Calculated properties

formula & space group & case & functional & remark & result \\
\hline
(110)-oriented BaTiO3/BaSnO3 perovskite superlattice & - & 2 and 2 cation planes in turn, stress-free, space group Pma2 & HSE06 on r²SCAN+rVV10 geometries & not checked against measurements & theoretical band gap 3.9 eV \\
the transition state in the aqueous oxidation of the Si-Ge bond of Si(GeH3)3-GeH3 (a cluster model of SiGe) by H2O2 with HCl & - & 3 further explicit waters, etchant at 1 mol/L, its parts already together, one-step oxidation; at this point: Si-O forms, Ge-O forms, Si-Ge breaks, O-O breaks and 2 H transfers & ωB97M-V/SMD//B3LYP-D4 & probably too high, as this functional overestimates saddles with a long O-O bond & Si-Ge Wiberg bond order (bond to the leaving group) 0.77; intrinsic atomic orbital charge on the central Si 0.07 e; intrinsic atomic orbital charge on the leaving Ge 0.35 e; Si-O Wiberg bond order (forming bond) 0.20 \\
amorphous Ga-Zn mixed oxide with a molar Ga-to-Zn ratio of 2:1 & - & Ga atom (with a share of the trapped electrons; neighbours O at 1.85, 1.88 and 1.97 Å; nearest metal Ga at 2.65 Å; 1.42 Å from the defect) at an O vacancy (charge 0; the missing O was bonded to 2 Ga and 1 Zn; nearest metals Ga at 1.4 Å, Ga at 1.5 Å, Zn at 2.1 Å, Zn at 3.1 Å and Ga at 3.1 Å) & DFT-r2SCAN & not checked against measurements; a learned potential made the glass; with the core hole its sign may differ & initial-state Ga 1s binding-energy shift (relative to its element's mean in the defect-free film) 0.10 eV; initial-state Ga 1s binding-energy shift (relative to the same atom without the defect) 0.29 eV \\
quartz-type GeO2 & - & B substituting for Ge, spin-polarized, total moment 2 μB at charge state +1 and 1 μB at charge state 0, not the lowest-energy structure but a metastable one at charge state +1 & HISS & the same atoms are lower as another defect; such values missed their lab check & vertical emission energy if radiative (electron capture at charge +1) 4.29 eV; vertical photoionization energy (hole release from charge +1) 2.62 eV \\
the transition state for diffusion of O into the Si-terminated MnP-type RhSi(011) surface & - & axes b < a < c, the most weakly bound atom of an adsorbed layer of 5.1 O atoms/nm² (4 per cell), with the others left on the surface, between its most stable site on the surface and that up to 2.15 Å deep & rev-vdW-DF2 & the saddle leads to a state with a displaced host atom & largest displacement of a host atom (in the cell, from all its O atoms together) 2.12 Å; strain energy of the host lattice (in the cell, from all its O atoms together) 5.45 eV \\
diamond cubic Si & Fd-3m & Bi on Si's site next to Te on Si's site, net spin 0 μB at charge +1 and 1 μB at charge 0 & HISS & it has rearranged away from the named sites; depends on the cell's size; such values missed their lab check & vertical photoionization energy (electron release from charge 0) 0.11 eV; vertical emission energy if radiative (hole capture at charge 0) 1.31 eV; vertical photoionization energy (hole release from charge +1) 1.37 eV \\
6-coordinate surface site on α-AlF3(01-12) & - & reaction Al(OiPr)* + 2 F* → Al vacancy + AlF2(OiPr)(g) at a top Al atom (originally bonded to 6 F), surface unit cell of 1.92 nm² & rev-vdW-DF2//r²SCAN+rVV10 & not checked against measurements & desorption energy of the etch product 5.30 eV \\
protonolysis channel of the gas-phase Ga(CH3)3 + HN(CH3)2 reaction leading to Ga(N(CH3)2)(CH3)2 + CH4 & - & - & ωB97X-D3(BJ) & - & activation entropy at 298 K and 1 bar (from separated reactants, singlet path) -173.9 J/(mol K); zero-point contribution to the activation enthalpy (from separated reactants, singlet path) -6.6 kJ/mol \\
Hf0.5Zr0.5O2/SiO2 on Si(001) & - & Zr atom (bonded to 6 O at 1.96 to 2.35 Å; 2.0 Å from the defect's centre; 0.3 Å into the amorphous SiO2 from the SiO2/Hf0.5Zr0.5O2 interface nearest the channel's lower face) at an O vacancy (charge 0; 0.1 Å into the amorphous SiO2 from the SiO2/Hf0.5Zr0.5O2 interface nearest the channel's lower face) in a stack & HSE06 ΔSCF & atoms' shifts narrowly missed their lab check; one small model of the interface; without the defect, a final state kept from drawing electrons into an empty level; a final state kept from drawing electrons into an empty level & core-level Zr 3d binding-energy shift (relative to the same atom without the defect) -1.16 eV \\
α-cristobalite SiO2(101) slab bearing 4.9 single silanols (≡Si-OH) per square nanometer of surface & - & band of the Hf-O stretch of OH bonded to Hf and Zr (one mode per cell) at the reacting site after the step Hf-O-H* + Zr(NMe2)4 → Hf-O-Zr(NMe2)3* + HNMe2 (earlier: HfCl4 binds at O-H and loses Cl as HCl, then H2O replaces the grafted group's Cl with OH, releasing HCl (three times)), 1.6 nm² supercell & r²SCAN+rVV10 & the product may have lower forms & mean length of the stretching bonds 2.026 Å; Cartesian force constant between the bond's two atoms (along the bond) 13.8 eV/Å² \\
amorphous In-Ga mixed oxide with a molar In-to-Ga ratio of 1:2 & - & O atom (bonded to 1 In and 2 Ga; 3.78 Å from the defect) at interstitial H (charge +1; as a hydroxyl; nearest metals Ga at 2.2 Å, Ga at 2.4 Å, Ga at 2.7 Å, Ga at 2.7 Å and Ga at 2.8 Å) & DFT-r2SCAN & such values missed their lab check; a learned potential made the glass; includes a lasting rearrangement of the glass & quadrupole coupling C_Q of ¹⁷O 4.37 MHz; field-gradient asymmetry η 0.75 \\
zinc-blende GaAs & F-43m & Ir on Ga's site, net spin 2 μB at charge 0 and 3 μB at charge -1 & DD-r²SCAN & the spin is unsure & mass-weighted displacement ΔQ between the charge states (0/-1) 2.24 amu^½ Å; largest displacement of an atom between the charge states (0/-1) 0.09 Å \\
amorphous In-Ga mixed oxide with a molar In-to-Ga ratio of 2:1 & - & Ga atom (bonded to 5 O at 1.86 to 2.05 Å), undefected host, quenched structure no. 8 & HSE06 on r²SCAN geometries & such values missed their lab check; a learned potential made the glass & quadrupole coupling C_Q of ⁷¹Ga -9.2 MHz \\
polar orthorhombic HfO2 & Pca21 & Sr substituting for Hf next to an O monovacancy, charge +1, spin 1/2, on the O site with 3 Hf at a mean 2.10 Å, about C1 symmetry, nucleus: O with 3 Hf at 2.12 to 2.16 Å and 1 Sr at 2.72 Å, 2.66 Å from the atom with the most spin & r²SCAN on HSE06 geometries & this charge is never the stable one; the electron may be partly the host's own & net spin on the atom (in its Voronoi cell) 0.026 electrons \\
amorphous In-Zn oxide (In:Zn = 1:2) & - & O atom (bonded to 3 In and 1 Zn; 3.58 Å from the defect) at interstitial H (charge -1; as H on metal; nearest metals Zn at 1.9 Å, In at 1.9 Å, Zn at 1.9 Å, Zn at 3.2 Å and Zn at 3.2 Å) & LAK on r²SCAN geometries & such values missed their lab check; a learned potential made the glass; usually not the lowest form at this charge; includes a lasting rearrangement of the glass & quadrupole coupling C_Q of ¹⁷O -2.30 MHz \\
B on Si's site with added H near the interface of SiO2 on Si(001) & - & 7.8 Å into the Si from interface 1 & HISS & one site in one model; one charge is only metastable; the passivant doesn't stay bonded at the defect; the same calculation in HSE06 missed its lab check & transition level above valence band of Si (-1/-2) 1.85 eV \\
gas-phase DEA channel MoO2Cl2(thf) + e⁻ → O⁻ + MoOCl2(thf) & - & thf: tetrahydrofuran & r²SCAN-D4//ωB97X-D3(BJ) & not checked against measurements; a ground state's spin is unsure & thermochemical threshold energy at 0 K 4.47 eV \\
O vacancy close to the o-Hf0.5Zr0.5O2(100)/a-Al2O3 heterointerface & - & 1.9 Å into the amorphous Al2O3 from interface 2, at a site bonded to 3 Al, Fermi level at the VBM of orthorhombic Hf0.5Zr0.5O2, against O2 molecules & DFT-r2SCAN & one site in one model; a lower structure may be missing; not checked against measurements & formation energy (charge +2) 0.58 eV \\
clean (001) surface of GaAs in the c(4×4)β structure & - & neutral O atom on As's site, surface cell area 1.28 nm² & rev-vdW-DF2//r²SCAN+rVV10 & r2SCAN+rVV10 missed its lab check; includes a rearrangement of the surface & segregation energy from the eighth atomic layer to the fourth atomic layer (negative if favourable) -0.74 eV \\
an antiparallel bilayer of CdI2-type ZnBr2 in AbC AcB stacking & - & sites lettered from the bottom, anions in capitals & rev-vdW-DF2 & not checked against measurements & electrostatic potential step (vacuum above minus below) 6.3 mV; interlayer shear mode of rigid layers 13.4 cm-1; interlayer breathing mode of rigid layers 28.1 cm-1; mean electrostatic potential at the upper layer's atoms minus the lower's 6.6 mV \\
tetragonal SrTiO3 & I4/mcm & Pt on Ti's site, net spin 0 μB at charge 0 and 1 μB at charge -1 & r²SCAN + one-dimensional multiphonon theory with HSE06 coupling & one charge would lose its carrier to a band; depends on the cell's size; may include a distortion of the host itself; from an extrapolated curve; such values missed their lab check badly, and real capture can be far faster & direct multiphonon capture cross-section at 300 K (electron capture at charge 0) 6.8e-24 cm² \\
amorphous In-Ga-Zn oxide (In:Ga:Zn = 5:1:6) & - & O atom (bonded to 2 In, 1 Ga and 1 Zn at 1.82 to 2.25 Å), defect-free, quenched sample 6 & DFT-r2SCAN & such values missed their lab check; a learned potential made the glass & quadrupole coupling C_Q of ¹⁷O 3.49 MHz; field-gradient asymmetry η 0.75 \\
Bi-doped ZnO (P63mc, 2.78% of Zn sites substituted, 1.2×10²¹ cm⁻³) & - & non-SOC calculation, ordered array of neutral impurities, host at its undoped r2SCAN lattice constants & HSE06 on r²SCAN geometries & this method missed its lab check & theoretical change in the band gap (undoped host with as many electrons in jellium) -0.136 eV; rise of the absorption edge (undoped host with as many electrons in jellium) 1.223 eV; optical effective mass (undoped host with as many electrons in jellium) 0.437 m_e; unscreened plasma energy (undoped host with as many electrons in jellium) 1.93 eV \\
an O vacancy in amorphous InGaZnO4 (cooled at 3 K/ps) & - & 168-atom sample no. 1 & HISS + transition-state theory with r²SCAN prefactors & a learned potential made the glass; not checked against measurements & log10 of the defect's diffusivity in cm²/s (at 100 °C, Fermi level at the conduction band minimum, with trapping at charge 0) -22.6; log10 of the defect's diffusivity in cm²/s (at 200 °C, Fermi level at the conduction band minimum, with trapping at charge 0) -17.9; log10 of the defect's diffusivity in cm²/s (at 300 °C, Fermi level at the conduction band minimum, with trapping at charge 0) -14.9; log10 of the defect's diffusivity in cm²/s (at 400 °C, Fermi level at the conduction band minimum, with trapping at charge 0) -12.9 \\
a-Si2N2O with coverages of 1.7 nm⁻² for NH2, 3.4 nm⁻² for OH and 3.4 nm⁻² for NH & - & etch step (*N)(*O)2Si(NH2) + HF(g) → (*N)(*O)2SiF + NH3(g) (HF replacing NH2, with a neighbouring group of the surface as the proton's relay), Si site with initial bond lengths Si-O 1.63, 1.64 Å and Si-N 1.71, 1.72 Å, breaking the 1.71 Å bond, 1.18 nm² cell & RPBE//r²SCAN+rVV10 & r2SCAN+rVV10 missed its lab check on barriers; its edge-sharing tetrahedra may be unusually reactive; one patch of a glass that a learned potential made; one site of one small amorphous model; the surface is metastable, as it has a lower form & activation barrier (from the adsorbed state) 1.00 eV; transition-state energy (relative to the separated reactants) 0.39 eV; reverse barrier (from the adsorbed products) 1.43 eV \\
the reaction Rh(Me-amd)(CO)2* → Rh(CH3NC(CH3)NCH2)(CO)2* + H* on Rh(111) precovered with 1.9 Me-amd per nm² & - & 1.57 nm² cell, Me-amd: N,N'-dimethylacetamidinate & harmonic transition-state theory on rev-vdW-DF2 & this method missed its lab check on clean surfaces' barriers; may be too fast, as any rise to the separated fragments isn't counted & log10 of the forward rate constant in s⁻¹ (200 °C) 4.3; log10 of the forward rate constant in s⁻¹ (300 °C) 5.5; log10 of the forward rate constant in s⁻¹ (400 °C) 6.3; log10 of the reaction probability per collision from the gas (300 °C, if the layer doesn't block it) 0.0 \\
adsorbed Ru monomer on compressively strained Pt(111) (1.5%, biaxial) & - & - & DFT-PBEsol & the same calculation in r2SCAN+rVV10 missed its lab check on metal adatoms & adsorption energy from the free atom (negative if bound) -5.104 eV \\
MoO2Br2/Si3H8 thermal ALD process for MoSi2 on Si-terminated hexagonal MoSi2(10-11) & - & doses: 10 Pa for 2 s then 100 Pa for 10 s, with 5 s purges & a mean-field microkinetic model on r²SCAN+rVV10//rev-vdW-DF2 (worse than guessing on published processes) & this model missed its lab check; some by-products' volatility is assumed; saturation is unsure, as dense layers rebuild the surface; no growth of MoSi2, with solid SiO2 favoured; that may be false, as this functional puts deposition too far uphill & net Mo growth per cycle (400 °C) 0.00 atoms/nm²; net Si growth per cycle (400 °C) 0.00 atoms/nm² \\
amorphous In-Zn mixed oxide with a molar In-to-Zn ratio of 1:3 & - & O atom (bonded to 4 Zn; 3.71 Å from the defect) at interstitial H (charge -1; as H on metal; nearest metals Zn at 1.6 Å, Zn at 2.4 Å, Zn at 2.4 Å, Zn at 2.7 Å and Zn at 3.2 Å) & HSE06 on r²SCAN geometries & such values missed their lab check; a learned potential made the glass; usually not the lowest form at this charge; includes a lasting rearrangement of the glass & quadrupole coupling C_Q of ¹⁷O -2.33 MHz \\
Br–H bond scission in adsorbed HBr on Mo(321) with a Br precoverage of 7.2 × 10^14 cm⁻² & - & 1.11 nm² surface supercell & optB88-vdW//rev-vdW-DF2 & not checked against measurements & reaction energy (each species adsorbed separately) -2.07 eV \\
CH3O* → CH3* + O* on the Al-terminated NiAl(100) surface & - & - & RPBE//rev-vdW-DF2 & - & activation barrier from the adsorbed reactant 1.51 eV \\
Ni3Al & Pm-3m & random vacancies on the Ni sublattice, defect site fraction 2.9/100 overall, 4% on Ni sites, spin-polarized with FM initial guess & r²SCAN on PBEsol geometries & any ferromagnetism of this host is weak, and may not be real; this functional tends to overestimate metals' moments & mean size of an atom's magnetic moment 0.23 μB; largest size of an atom's magnetic moment 0.36 μB \\